Crystal & Symmetry & Theory & Result \\
\hline
LaNiSn & C2/m & DFT-r2SCAN & interband ε2 (0.5 eV) 55; interband ε2 (0.75 eV) 36; interband ε2 (1 eV) 26; interband ε2 (1.25 eV) 20; interband ε2 (1.5 eV) 18; interband ε2 (2 eV) 15 \\
Ca$_2$AuGa$_4$Al$_3$ & P$\bar{4}$m2 & DFT-r2SCAN & interband ε2 (3 eV) 18; interband ε2 (5 eV) 5.5 \\
SrCaRhCu & Amm2 & DFT-r2SCAN & interband ε2 (3 eV) 9.9; interband ε2 (5 eV) 3.3 \\
Hf$_6$C$_2$ON$_3$ & C2/m & DFT-r2SCAN & interband ε2 (0.5 eV) 47; interband ε2 (0.75 eV) 55; interband ε2 (1 eV) 53; interband ε2 (1.25 eV) 41; interband ε2 (1.5 eV) 21; interband ε2 (2 eV) 7.4 \\
Pt$_2$AgZn$_2$ & P4/mbm & DFT-r2SCAN & interband ε2 (0.5 eV) 50; interband ε2 (0.75 eV) 33; interband ε2 (1 eV) 30; interband ε2 (1.25 eV) 24; interband ε2 (1.5 eV) 18; interband ε2 (2 eV) 12 \\
RhPd$_3$Cu$_2$ & P4/mmm & DFT-r2SCAN & interband ε2 (3 eV) 12; interband ε2 (5 eV) 5.5 \\
SrAu$_2$Sb & Cmcm & DFT-r2SCAN & interband ε2 (3 eV) 13; interband ε2 (5 eV) 5.1 \\
LaRu$_2$Sn$_2$ & I4/mmm & DFT-r2SCAN & interband ε2 (3 eV) 9.2; interband ε2 (5 eV) 6.7 \\
CaRu$_4$P$_{12}$ & Im$\bar{3}$ & DFT-r2SCAN & interband ε2 (3 eV) 16; interband ε2 (5 eV) 16 \\
Nb$_2$WCr & P4/mmm & DFT-r2SCAN & interband ε2 (0.5 eV) 66; interband ε2 (0.75 eV) 53; interband ε2 (1 eV) 38; interband ε2 (1.25 eV) 29; interband ε2 (1.5 eV) 26; interband ε2 (2 eV) 26 \\
Cu2HgSnTe2S2 & Fmm2 & r2SCAN+rVV10 & interband ε2 (0.5 eV) 5.0; interband ε2 (0.75 eV) 5.4; interband ε2 (1 eV) 5.8; interband ε2 (1.25 eV) 5.9; interband ε2 (1.5 eV) 8.2; interband ε2 (2 eV) 6.2 \\
BaPt2Zn3 & C2/m & DFT-r2SCAN & interband ε2 (0.5 eV) 67; interband ε2 (0.75 eV) 54; interband ε2 (1 eV) 42; interband ε2 (1.25 eV) 35; interband ε2 (1.5 eV) 22; interband ε2 (2 eV) 13 \\
Sr$_2$Pd$_2$Ga & Fdd2 & DFT-r2SCAN & interband ε2 (0.5 eV) 71; interband ε2 (0.75 eV) 51; interband ε2 (1 eV) 38; interband ε2 (1.25 eV) 29; interband ε2 (1.5 eV) 19; interband ε2 (2 eV) 11 \\
Ca2MgAl & Fm-3m & DFT-r2SCAN & interband ε2 (0.5 eV) 70; interband ε2 (0.75 eV) 37; interband ε2 (1 eV) 15; interband ε2 (1.25 eV) 7.9; interband ε2 (1.5 eV) 10; interband ε2 (2 eV) 20 \\
Ca$_2$Pt$_2$ZnAl & Ibam & DFT-r2SCAN & interband ε2 (3 eV) 6.8; interband ε2 (5 eV) 4.3 \\
TlAuS$_2$ & P4/mbm & r2SCAN+rVV10 & interband ε2 (3 eV) 11; interband ε2 (5 eV) 8.7 \\
ScMnB$_4$ & P6/mmm & DFT-r2SCAN & interband ε2 (3 eV) 11; interband ε2 (5 eV) 7.9 \\
TlAg2AsSe4 & I222 & r2SCAN+rVV10 & interband ε2 (3 eV) 7.4; interband ε2 (5 eV) 11 \\
Rb$_9$Au$_3$O$_2$ & P$\bar{3}$m1 & DFT-r2SCAN & interband ε2 (3 eV) 1.3; interband ε2 (5 eV) 4.7 \\
Sb3Se2 & R-3m & r2SCAN+rVV10 & interband ε2 (0.5 eV) 42; interband ε2 (0.75 eV) 15; interband ε2 (1 eV) 14; interband ε2 (1.25 eV) 14; interband ε2 (1.5 eV) 13; interband ε2 (2 eV) 26 \\
La6Ir3Au2 & C2/m & DFT-r2SCAN & interband ε2 (0.5 eV) 79; interband ε2 (0.75 eV) 37; interband ε2 (1 eV) 36; interband ε2 (1.25 eV) 28; interband ε2 (1.5 eV) 22; interband ε2 (2 eV) 11 \\
VMnP & P-62m & DFT-r2SCAN & interband ε2 (0.5 eV) 80; interband ε2 (0.75 eV) 59; interband ε2 (1 eV) 47; interband ε2 (1.25 eV) 39; interband ε2 (1.5 eV) 34; interband ε2 (2 eV) 25 \\
Pr$_2$Zn$_{17}$ & R$\bar{3}$m & DFT-r2SCAN & interband ε2 (3 eV) 22; interband ε2 (5 eV) 5.5 \\
Pt2InSe3 & P-3m1 & DFT-r2SCAN & interband ε2 (3 eV) 16; interband ε2 (5 eV) 7.4 \\